First-principles data

Compound; Symmetry; Functional; Result
Cs2NaUOF5; No. 107; HSE06; maximum absolute site-projected moment within U spheres 1.51 Bohr magnetons
TiMoIr6; No. 187; r²SCAN; "C11 630 GPa; C12 201 GPa; C13 184 GPa; C33 683 GPa; C44 172 GPa"
K3Ba2UTe6; No. 12; r²SCAN+rVV10; "⟨V_Bader⟩(K) 23.4 Å3; ⟨V_Bader⟩(Ba) 29.5 Å3; ⟨V_Bader⟩(U) 22.4 Å3; ⟨V_Bader⟩(Te) 55.2 Å3"
K2USn2S6; C2/m; r²SCAN+rVV10 shifted to the HSE06 gap; "refractive index at 589 nm normal to the ab plane 2.37; index of refraction along a at a wavelength of 589 nm 4.01; b-axis refractive index at 589 nm 4.38"
Ga2SnSe4; No. 66; r²SCAN+rVV10 shifted to the HSE06 gap; "index of refraction along a at a wavelength of 589 nm 3.39; b-axis refractive index at 589 nm 3.59; index of refraction for c-polarized light (589 nm) 3.88"
NbNiIn; No. 216; r²SCAN; "energy above the ground-state hull 52 meV atom⁻¹; cohesion energy 4.67 eV/atom; crystallographic density D_x 8.36 g/cm³"
GeP2; No. 55; r²SCAN+rVV10; bulk modulus K 28 GPa
Ag2CoScF7; No. 74; r²SCAN+U; electron effective mass 0.62 m_0